Calculated properties

At the PBE0 level, a neutral hydrogen vacancy (V(H)) (site 1 of 3) in LiH3NI [P21, no. 4] (supercell of 24 atoms) (remark: doubtful: differences from other cells or methods may come from unequal k-meshes, smearings or other settings) shows a largest on-site spin moment of 0.641 Bohr magnetons.

According to HSE12s, a (11-20)-oriented Li2NbVSe4 surface [P-6m2, no. 187] (8.6 Å thick film) (remark: doubtful) has a largest on-site spin moment of 1.937 Bohr magnetons.